At the transition-state theory on rev-vdW-DF2//r²SCAN+rVV10 level, chlorotrimethylsilane adsorbed on methylated amorphous SiO2 with 2.8 Si-CH3/nm² and 1.4 OH/nm² (model of SiOCH) (1.45 nm² cell) (remark: not checked against measurements; one patch of a glass that a learned potential made; the slab may have a lower form) shows a Arrhenius activation energy of molecular desorption (250 °C) of 0.46 eV, a log10 of the rate constant of molecular desorption in s⁻¹ (150 °C) of 10.7, a log10 of the rate constant of molecular desorption in s⁻¹ (250 °C) of 11.8, a log10 of the rate constant of molecular desorption in s⁻¹ (350 °C) of 12.5 and a log10 of the rate constant of molecular desorption in s⁻¹ (450 °C) of 13.0.
At the transition-state theory on optB88-vdW//r²SCAN+rVV10 level, MoCl5 adsorbed on a full inhibitor layer of benzoic acid (bound by PhCOOH + NH2* → C7H5O2* + NH3; 4.3 per nm²), less one molecule per cell, on a-Si3N4 slab terminated by NH2 (4.3 nm⁻²) and NH (4.3 nm⁻²) (1.16 nm² cell) (remark: not checked against measurements; one patch of a glass that a learned potential made; the slab has a lower form; with estimated vibrations) shows a Arrhenius activation energy of molecular desorption (400 °C) of 0.70 eV, a log10 of the rate constant of molecular desorption in s⁻¹ (250 °C) of 9.7, a log10 of the rate constant of molecular desorption in s⁻¹ (400 °C) of 11.3 and a log10 of the rate constant of molecular desorption in s⁻¹ (550 °C) of 12.2.